[transition-state theory on r2SCAN+rVV10] clean (110) surface of tungsten, reaction HfCp(NMe2)3 → C11H22HfN3* + H* (by C-H scission; HfCp(NMe2)3 = (cyclopentadienyl)tris(dimethylamido)hafnium) at a full inhibitor layer of acetylacetone (enol) (bound by Hacac → C5H7O2* + ½ H2; 2.7 per nm²), 1.48 nm² supercell, gas pressure 10 Pa (remark: not checked against measurements; a product has no bond to the surface, and might desorb; with estimated vibrations): lg(k_rev/s⁻¹), T = 250 °C = 0.3